When the reaction C5H7N2* + H2 → IMe + H* at a full inhibitor layer of 1,3-dimethylimidazol-2-ylidene (bound by IMe → C5H7N2* + ½ H2; 3.4 per nm²) on clean Cu(111) (1.48 nm² cell) is calculated with rev-vdW-DF2//r2SCAN+rVV10 (remark: r2SCAN+rVV10 missed its lab check on layers' densities and losses; a higher saddle may lie on the way), the Ea from the adsorbed state is 0.95 eV, the ETS − E(separated reactants) is 0.89 eV and the highest energy barrier from a minimum lying on the path itself is 0.83 eV.

We ran rev-vdW-DF2//r2SCAN+rVV10 on the reaction MoH2(C5H5)* + H2 → MoH3(C5H5)* + H* (with that H on an atom that held the fragment) on hydroxylated monoclinic ZrO2(-111), with 4.5 bridging OH per nm², carrying the product of O-H* + MoCp2H2 → O-MoH2(C5H5)* + CpH (1.33 nm² cell) (remark: not checked against measurements; a higher saddle may lie on the way; an unconfirmed saddle) and found that its Ea from the adsorbed state is 0.69 eV and its ETS − E(separated reactants) is 0.58 eV.

We ran RPBE//r2SCAN+rVV10 on the reaction Hf(MeCp)2Me(OMe) → C14H19HfO* + H* (by C-H scission; Hf(MeCp)2Me(OMe) = methoxo(methyl)bis(methylcyclopentadienyl)hafnium) on clean Pt(111) (1.07 nm² cell) (remark: r2SCAN+rVV10 missed its lab check on barriers; its electronic state is in doubt) and found that its Ea from the adsorbed state is 1.52 eV and its ETS − E(separated reactants) is 1.51 eV.

We ran rev-vdW-DF2//r2SCAN+rVV10 on the reaction Si(nPr)Cl3 → Si(nPr)Cl2* + Cl* (Si(nPr)Cl3 = trichloro(propyl)silane) on amorphous HfO2 film surface with an areal OH density of 6.7/nm² (1.19 nm² cell) (remark: r2SCAN+rVV10 missed its lab check on barriers; a lower path may exist; includes a rearrangement of the surface; one patch of a glass that a learned potential made; other bonds change too) and found that its Ea from the adsorbed state is 0.42 eV.

We ran rev-vdW-DF2//r2SCAN+rVV10 on the reaction Hf(MeCp)2Me2 → C14H19Hf* + H* (by C-H scission, with the H going to the surface's N; Hf(MeCp)2Me2 = dimethylbis(methylcyclopentadienyl)hafnium) on clean TiN(100) (1.78 nm² cell) (remark: r2SCAN+rVV10 missed its lab check on barriers) and found that its Ea from the adsorbed state is 1.17 eV and its ETS − E(separated reactants) is 0.18 eV.

When the reaction Ru(acac)2(CO)2 → RuC12H14O6* (in which the surface's Si-N bond parts; Ru(acac)2(CO)2 = bis(acetylacetonato)dicarbonylruthenium) on amorphous Si3N4 with 4.3 NH2 and 4.3 NH per nm² (2.33 nm² cell) is calculated with optB88-vdW//r2SCAN+rVV10 (remark: r2SCAN+rVV10 missed its lab check on barriers; its edge-sharing tetrahedra may be unusually reactive; one patch of a glass that a learned potential made; the slab has a lower form), the Ea from the adsorbed state is 1.39 eV and the ETS − E(separated reactants) is 0.18 eV.

We ran r2SCAN+rVV10 on the reaction C6H6N* + H2O → aniline + OH* at a full inhibitor layer of aniline (bound by aniline → C6H6N* + ½ H2; 2.7 per nm²) on clean W(110) (1.48 nm² cell) (remark: this method missed its lab check on layers' densities and losses) and found that its Ea from the adsorbed state is 0.43 eV, its ETS − E(separated reactants) is 0.01 eV, its adsorbed-product state energy with respect to the isolated reactants is -0.98 eV, its reaction energy between isolated reactants and isolated products is 1.65 eV and its E_des of the gaseous product is 2.63 eV.

We ran r2SCAN+rVV10 on the reaction N-H* + Hf(MeCp)2Me(OMe) → N-Hf(MeCp)2Me* + MeOH (Hf(MeCp)2Me(OMe) = methoxo(methyl)bis(methylcyclopentadienyl)hafnium) on amorphous Si2N2O surface terminated with 1.7 NH2, 3.4 OH and 3.4 NH groups per nm² (1.18 nm² cell) (remark: this method missed its lab check on barriers; its edge-sharing tetrahedra may be unusually reactive; one patch of a glass that a learned potential made; the slab has a lower form) and found that its Ea from the adsorbed state is 1.29 eV and its ETS − E(separated reactants) is 0.15 eV.